amorphous oxide of In and Zn in the atomic ratio 1:3, O atom (bonded to 2 In and 2 Zn; 2.92 Å from the defect) at an O vacancy holding one H (charge +1; as H on metal; the missing O was bonded to 4 Zn; nearest metals Zn at 1.9 Å, Zn at 2.0 Å, Zn at 2.0 Å, Zn at 3.0 Å and Zn at 3.5 Å)
functional: DFT-r2SCAN
remark: not checked against measurements; a learned potential made the glass; without the cell's charged background, about 0.2 eV higher per unit of positive charge; with the core hole its sign may differ
O 1s BE shift (initial state only) vs. mean O BE of the defect-free film: -0.18 eV
initial-state chemical shift of the O 1s XPS binding energy from the same atom's defect-free value: 0.04 eV

4H-SiC, phosphorus-magnesium pair (P_{C}–Mg_{Si}), 4H polytype, charge -1, C3v symmetry, local vibrational mode: the 3rd highest of 5, mostly of atoms other than the defect's Mg, 2-fold degenerate, in a phonon gap
functional: DFT-r2SCAN
remark: its lab check passed, but had no case like this
change in harmonic vibrational wavenumber when magnesium-26 replaces magnesium-24 in the defect center: -2.0 1/cm

amorphous In-Zn oxide (In:Zn = 1:2), Zn atom (bonded to 4 O; 3.91 Å from the defect) at an O vacancy holding two H (charge 0; as two H on metals; the missing O was bonded to 1 In and 3 Zn; nearest metals Zn at 1.9 Å, Zn at 2.0 Å, In at 2.1 Å, Zn at 2.7 Å and Zn at 2.9 Å)
functional: DFT-r2SCAN
remark: not checked against measurements; a learned potential made the glass; with the core hole its sign may differ
Zn 1s BE shift (initial state only) vs. mean Zn BE of the defect-free film: 0.04 eV
initial-state chemical shift of the Zn 1s XPS binding energy from the same atom's defect-free value: -0.05 eV

beta-Si3N4 [P63/m], As on N's site, 6h N site, charge -2, As relaxed off the site, no free-carrier scattering, 1e20 defects/cm³
functional: HSE06 (partly with r2SCAN force constants) + T-matrix and Boltzmann transport
remark: the same calculation in r2SCAN missed its lab check on dopants that give free carriers; the defect's scattering is probably a little low; this method makes the pure crystal's conductivity far too high
⟨τph-def⁻¹⟩ at 2 THz: 2.3 ns⁻¹
⟨τph-def⁻¹⟩ at 3 THz: 110 ns⁻¹
⟨τph-def⁻¹⟩ at 4 THz: 100 ns⁻¹
⟨τph-def⁻¹⟩ at 6 THz: 210 ns⁻¹
⟨τph-def⁻¹⟩ at 8 THz: 210 ns⁻¹
⟨τph-def⁻¹⟩ at 12 THz: 230 ns⁻¹

the gas-phase protolysis HfH3Cl + H2 → HfH4 + HCl
functional: PBE0-D3(BJ)//ωB97X-D3(BJ)
remark: the same calculation in ωB97M-V missed its lab check on transition metals' reaction enthalpies
ΔH of reaction at 298 K: 211.1 kJ mol⁻¹

SiO2/Si(110) interface with a nearby oxygen vacancy, 2.6 Å into the amorphous SiO2 from interface 1, total charge 0, reaction: Si-Si + H2 → Si-H + H-Si
functional: RPBE
remark: one path at one site in one model; may include a change elsewhere in the stack; not checked against measurements
Ea,fwd: 2.20 eV
Ea,rev: 2.58 eV
energy change of the reaction (products minus reactants): -0.38 eV

isolated slab with 5 metal-atom layers built from bulk ferroelectric Pca21 ZrO2 in the (101) orientation, polar axis c, bare
functional: r2SCAN on r2SCAN+rVV10 geometries
remark: not checked against measurements
relative energy of the parent bulk polymorph, referenced to bulk monoclinic P21/c: 50.0 meV per cation

an extra Co atom in amorphous As2Se3, charge 0, mean over cells' lowest sites
functional: PBEsol on r2SCAN geometries
remark: not checked against measurements; a learned potential made the glass; the guest binds to a flaw of the glass in some cells; this method may prefer other sites
heat of solution relative to bulk Co: 0.00 eV
solution energy relative to an isolated Co atom: -5.82 eV